{"compound": "MoH2Cp2 adsorbed on Mo(110) precovered with 10.3 CO per nm²", "system": "1.75 nm² cell", "method": "r2SCAN+rVV10//rev-vdW-DF2", "remark": "the same calculation in rev-vdW-DF2 missed its lab check on clean surfaces; an adsorbate's ring lies on the surface, and has nearly left its metal; an adsorbed state may be short-lived; it may split as it lands", "change in adsorption energy from the clean surface (positive if weaker) [eV]": 2.17}